the aqueous reaction HF + Ga(OH)2(NHGaCl2(H2O))(H2O) → Ga(OH)2(NH2)(H2O) + GaFCl2(H2O) (undissociated molecules at 1 mol/L in pure water, no explicit solvent) was studied in LC-ωPBE-D3(BJ)/SMD//B3LYP-D4 (remark: checked against only a few measurements; the continuum hydrates HF too weakly), where its Gibbs free energy change for the reaction at 25 °C equals -31.9 kJ/mol.
Pca21 ZrO2 with N replacing 3.12% of the anions and F replacing 3.12% of the anions (zero stress, Zr32O60N2F2 supercell, homogeneous switching with the polar and spacer layers exchanging roles) was studied in DFT-PBEsol (remark: not checked against measurements), where its polarization switching barrier equals 66.2 meV per formula unit, its ΔE(reversed − initial), same dopant site occupancy equals 50.4 meV per formula unit and its P_sp (half the switching charge along c) equals 52.0 μC/cm2.
A La dopant on a Zr site in zircon (ZrSiO4) (charge 0, spin 1/2, about C1 symmetry, nucleus: O with 1 Si at 1.65 Å and 1 Zr at 2.11 Å, with the most spin) was studied in hybrid DFT (HSE06) (remark: the defect's images may have set the spin's place), where its spin-up minus spin-down p occupation in the atom's PAW sphere equals 0.475 electrons.
Within DFT (r2SCAN), B_i at the Si-terminated core of the 90° Shockley partial of a basal-plane dislocation in SiC [P6_3mc, No. 186] (4H polytype, Burgers vector 1/3⟨1-100⟩, line along ⟨11-20⟩, glide plane (0001), core structure: glide set, with the double-period reconstruction, one defect per 12.3 Å of line) is found to have a nearest-neighbour distance of B in the bulk, charge state +1 of 1.74 Å and a net charge on the boron atom from Löwdin population analysis, for the bulk defect with total charge +1 of -0.25 e.
gaseous NbCl3(NHtBu) (name: (tert-butylamido)trichloroniobium) was studied in ωB97M-V//ωB97X-D3(BJ) (remark: not checked against measurements), where its adiabatic IE equals 7.14 eV.
Within DFT (r2SCAN), Be on Cu's site in Cu [Fm-3m] is found to have a net Bader charge of beryllium of 1.27 e, a magnetic moment on the Be atom of 0 μB and a d_min(Be-Cu) of 2.49 Å.
The band of the rock of CH2 bonded to C and three Mo (one mode per cell) at the reacting site after the step ZnEt2 → ZnEt* + Et* on pristine Mo(110) (A_cell = 1.1 nm²) was studied in DFT-PBEsol (remark: not checked against measurements; the product may have lower forms), where its infrared band strength per cell for out-of-plane polarisation equals 0.0 km/mol.
Within r2SCAN+rVV10//rev-vdW-DF2, the reaction HCl* + O* → OH* + Cl* on Al/Cu-terminated η2-CuAl(001) (axes b < c < a) (remark: the same calculation in rev-vdW-DF2 missed its lab check) is found to have an energy barrier measured from the isolated adsorbed reactants of 0.08 eV.
an S vacancy in the near-interface region of amorphous Al2O3 on a single MoS2 layer (d = 1.5 Å from interface 1 into ML MoS2) was studied in TASK (remark: one site in one model; a broken-symmetry spin state; the same calculation in HSE06 missed its lab check), where its 0/-1 transition energy above the valence-band top of single-layer MoS2 equals 1.44 eV.
the aqueous cleavage of the Si-B bond of Si(OH)3-BH3⁻ (a cluster model of boron-doped silicon) by F⁻ (microsolvated by 3 additional H2O, c(etchant) = 1 mol/L, dissociative path) was studied in r2SCAN-D4/SMD//B3LYP-D4 (remark: this method missed its lab check; continuum solvation is poor at so high a charge), where its Gibbs free energy of the reactant complex relative to the separated reactants at 25 °C equals 24.3 kJ/mol, its G(TS1) − G(separated reactants) for H transfer at 25 °C equals 126.4 kJ/mol, its Gibbs free energy of the first intermediate (bond intact) relative to the separated reactants at 25 °C equals 37.6 kJ/mol, its Gibbs energy ΔG at 25 °C of transition state 2 (3 hydrogen transfers) referenced to infinitely separated reactants equals 57.2 kJ/mol, its Gibbs free energy of the second intermediate (bond cleaved, nothing in its place) relative to the separated reactants at 25 °C equals 38.3 kJ/mol and its G_rel of the 3rd TS (Si-F bond-forming step, T = 25 °C, zero at separated reactants) equals 65.7 kJ/mol.
The reaction SiH4(g) + NH2* → NH(SiH3)* + H2(g) (exchange with a surface group; the molecule's Si atom gives one of its own H atoms to the leaving group, and takes the surface's) at a surface In atom on H-terminated InN(0001) apart from the reaction site (0.75 ML H coverage, H on an adjacent In, 1.30 nm² surface cell) was studied in RPBE//r2SCAN+rVV10 (remark: not checked against measurements; the surface rearranged as it relaxed), where its energy of reaction between isolated reactants and isolated products equals 0.13 eV.
Within r2SCAN+rVV10, Ga/H/Si(100)-(2×1) (single Ga adatom, one H per dimer atom) is found to have a distance to the closest H atom at the energetically most favorable site of 2.70 Å, a h_ad at the global-minimum site (zero at the clean surface's outermost atom) of -1.00 Å, a Bader charge at the preferred adsorption site of 0.25 e and an adatom local spin magnetic moment, magnitude, by Hirshfeld analysis at the energetically most favourable site of 0.31 μB.
Within r2SCAN with half a core hole, an O atom (of a hydroxyl; neighbours Ga at 1.95 Å (which has 5 O), Zn at 2.10 Å (4 O), Zn at 2.10 Å (5 O); H at 1.000 Å; 1.0 Å from the defect) at interstitial H (charge +1; as a hydroxyl; nearest metals Ga at 2.4 Å, Zn at 2.5 Å, Zn at 2.5 Å, Ga at 2.7 Å and Ga at 2.8 Å) in amorphous GaZnO_x (Ga/Zn = 2/1) (1 eV line broadening, absolute energy scale set by the measured peak of ZnO) (remark: not checked against measurements; a learned potential made the glass) is found to have a maximum cross section σ_max of the sole O K-edge absorption peak of 1.87 Mb.
the aqueous etch step in which HF2⁻ breaks the Si-O bond of the SiH(CH3)2-OSiH3 cluster (a model for a silylated oxide or low-k layer) (plus 3 explicit H2O, etchant conc. 1 M, proceeding associatively) was studied in r2SCAN-D4/SMD//B3LYP-D4 (remark: this method missed its lab check), where its Gibbs free energy barrier at 25 °C (largest rise from the reactants or any preceding minimum) equals 81.3 kJ/mol and its log₁₀(k_TST/s⁻¹) per bond (25 °C, [etchant] = 1 M) equals -1.4.
Ta at an interstitial site in ordered Mg0.75Cd0.25Te [P-43m, No. 215] (ordered phase of the alloy) was studied in r2SCAN+rVV10 with HSE06 band edges (remark: a lower state may be missing), where its ZPL (h⁺ capture at q = +1) equals 1.80 eV, its lattice relaxation energy for hole capture by the +1 charge state equals 0.41 eV, its avg. phonon energy (h⁺ capture at q = +1) equals 17 meV, its lower bound to the Huang-Rhys S factor for hole capture at a centre in charge state +1 equals 24.0, its classical barrier height E_b for nonradiative h⁺ capture at q = +1 equals 1.20 eV and its full width at half maximum of the emission band at 300 K for hole capture at charge +1 equals 0.35 eV.
Within ωB97M-V/C-PCM//B3LYP-D4, the aqueous cleavage of the Ga-N bond of GaCl2(H2O)-NH2 (a cluster model of GaN) by acid hydrolysis with H3O⁺ (3 further explicit waters, etchant at 1 mol/L, hydrolysis) (remark: this method missed its lab check; includes the metal's uptake of water; the metal may hold too few waters) is found to have a Gibbs free energy of the reactant complex relative to the separated reactants at 25 °C of -0.5 kJ/mol.